The (010) surface plane of CuCdGaS<sub>3</sub> [Cc, monoclinic] was studied in r2SCAN+rVV10, where its ionization energy equals 5.25 eV.
The (001) surface of BiScS3 [Pnma] was studied in r2SCAN+rVV10, where its ionization energy equals 6.08 eV.
The (10-14) surface plane of PrAlO<sub>3</sub> (praseodymium orthoaluminate) [R-3c, rhombohedral] was studied in r²SCAN (remark: 4f levels left out), where its ionization energy equals 6.60 eV.
The (001) surface of CsBe4P3 [P4/mmm] was studied in r2SCAN+rVV10, where its ionization energy equals 1.00 eV.